| Formula | Case | Functional | Remark | Result |
|---|---|---|---|---|
| gas-phase dissociative ionization e⁻ + ZrCl3(NHMe) → ZrCl3 + NHMe⁺ (rearranged) + 2 e⁻ | - | r²SCAN-D4//ωB97X-D3(BJ) | not checked against measurements | thermochemical threshold at 0 K 10.07 eV |
| the gas-phase insertion SiBr4 + SiH2 → SiH2BrSiBr3 | - | transition-state theory with Eckart tunneling on PBE0-D3(BJ)//ωB97X-D3(BJ) | the same calculation in ωB97M-V missed its lab check on rates; overstated, as the saddle lies below the reactants; may be far slower at low pressure | log10 of the bimolecular rate constant in cm³/(molecule·s) at 100 °C (high-pressure limit) -9.5; log10 of the bimolecular rate constant in cm³/(molecule·s) at 200 °C (high-pressure limit) -10.0; log10 of the bimolecular rate constant in cm³/(molecule·s) at 300 °C (high-pressure limit) -10.5; log10 of the bimolecular rate constant in cm³/(molecule·s) at 400 °C (high-pressure limit) -10.9 |
| clean (110) surface of tungsten | hexafluoroacetylacetone (enol) adsorbed, 1.13 nm² surface unit cell | transition-state theory on r²SCAN+rVV10 | - | Arrhenius activation energy of molecular desorption at 250 °C 3.75 eV; log10 of the prefactor of molecular desorption in s⁻¹ at 250 °C 20.1; decadic logarithm of the molecular desorption rate constant in s⁻¹ at 150 °C -24.6; decadic logarithm of the molecular desorption rate constant in s⁻¹ at 250 °C -16.0; decadic logarithm of the molecular desorption rate constant in s⁻¹ at 350 °C -10.2; decadic logarithm of the molecular desorption rate constant in s⁻¹ at 450 °C -6.1 |
| amorphous 2:1:2 indium-gallium-zinc oxide | In atom (bonded to 5 O; 3.83 Å from the defect) at interstitial H (charge +1; as a hydroxyl; nearest metals In at 2.5 Å, In at 2.7 Å, In at 2.8 Å, Zn at 2.8 Å and In at 2.9 Å) | LAK on r²SCAN geometries | such values missed their lab check, which had only other elements; a learned potential made the glass; includes a lasting rearrangement of the glass | ¹¹⁵In C_Q -75 MHz |
| a free-standing (100) film of 6 cation layers cut from monoclinic (P21/c) HfO2 | with 2 × (O added as a peroxide) on each face per 27 Å² cell | one-shot HSE06 on r²SCAN+rVV10 orbitals and geometries | not checked against measurements; the k-mesh can miss a band edge | energy from the valence band maximum to the vacuum level (average of both surfaces) 8.77 eV; electron affinity χ (two-surface average) 4.14 eV; theoretical band gap Eg (counting any surface states) 4.62 eV |
| bare α-Al2O3(0001) | band of the symmetric C-H stretch of CH3 bonded to Si (3 modes per cell) at the reacting site after the step SiMe3(NMe2) → SiMe3* + NMe2*, 1.4 nm² cell | r²SCAN+rVV10 | the product may have lower forms | avg. bond length (stretching bonds) 1.095 angstrom; Cartesian interatomic force constant along the bond 29.8 eV/Å² |
| β-Si3N4(0001) slab carrying 6.0 OH and 6.0 NH surface groups per nm² | reaction O-H* + Hf(MeCp)2Me(OMe) → O-Hf(MeCp)2Me* + MeOH (Hf(MeCp)2Me(OMe) = methoxo(methyl)bis(methylcyclopentadienyl)hafnium), 1.50 nm² surface unit cell | ωB97M-V//r²SCAN+rVV10 | r2SCAN+rVV10 missed its lab check on barriers; the slab has a lower form | ΔE‡ (from the adsorbed state) 0.77 eV; ETS − E(separated reactants) -0.43 eV |
| clean Mo(110) vs. amorphous SiO2 with 4.1 OH/nm² | initial uptake of bis(tert-butylimido)bis(dimethylamido)molybdenum after the inhibitor pyridine (100 Pa; a layer with a one-molecule gap in each cell wherever it stays), 10 Pa precursor partial pressure | transition-state theory on rev-vdW-DF2//r²SCAN+rVV10 (no better than guessing on published processes) | this method missed its lab check on sticking probabilities; first steps on ideal surfaces, not a film's selectivity; one patch of a glass that a learned potential made; the limits are for a further step that takes 1 s or no time; the slab has a lower form; this approach missed its lab check on selectivity; uptake on Mo(110) is rough; uptake on SiO2 may be too high | lower bound on the base-10 logarithm of the uptake rate on Mo(110) relative to SiO2 at 150 °C -29.5; lower bound on the base-10 logarithm of the uptake rate on Mo(110) relative to SiO2 at 250 °C -25.9; lower bound on the base-10 logarithm of the uptake rate on Mo(110) relative to SiO2 at 350 °C -24.0; upper limit of log10 of the uptake rate on Mo(110) over that on SiO2 at 150 °C -25.5; upper limit of log10 of the uptake rate on Mo(110) over that on SiO2 at 250 °C -22.6; upper limit of log10 of the uptake rate on Mo(110) over that on SiO2 at 350 °C -20.5 |
| hydroxylated α-cristobalite SiO2(101) (single silanols, 4.9 OH/nm²) | Ga atom (in C6H19GaN3; bonded to 3 N, and to O of the surface) of reacted Ga(NMe2)3 (turned into C6H19GaN3 (with H from the slab, on O)), at a coverage of 0.61/nm² | r²SCAN on r²SCAN+rVV10 geometries | other products may be lower | initial-state Bader charge of Ga (no core hole) 1.74 e; Bader charge on core-ionised Ga, counting the hole's positive charge 2.08 e; number of electrons gained by the adsorbate on core-hole formation from Bader analysis, which overestimates the charge transfer 0.17 |
| amorphous In-Ga-Zn oxide (In:Ga:Zn = 2:2:1) | O atom (bonded to 1 In and 2 Ga at 1.80 to 2.19 Å), defect-free, quenched sample 5 | HSE06 on r²SCAN geometries | such values missed their lab check; a learned potential made the glass | oxygen-17 quadrupolar coupling C_Q 5.29 MHz |
| Al(CH3)F2* dissociation to Al(CH3)F* + F* on the (110) face of the γ phase of TiAl, Al-terminated | - | r²SCAN+rVV10//rev-vdW-DF2 | the same calculation in rev-vdW-DF2 missed its lab check; the slab's lower magnetic state isn't used | energy barrier for the surface reaction from the adsorbed initial state 0.73 eV; apparent activation energy relative to the gas-phase reactant -1.45 eV |
| a free-standing (001) film of 6 cation layers cut from tetragonal (P42/nmc) ZrO2 | indexed on a 3.6 × 3.6 × 5.2 Å cell, at -3% biaxial strain, bare | LDA on r²SCAN+rVV10 geometries | not checked against measurements | surface energy σ (mean of both faces, relative to the equally strained crystal) 1.63 J/m^2; energy above the unstrained bulk P21/c phase 510.6 meV per cation; bulk energy change from the unstrained monoclinic (P21/c) phase to the parent crystal at the slab's strain 98.4 meV per cation; vacuum-level difference ΔE_vac between the two sides (absolute value) 0.00 eV |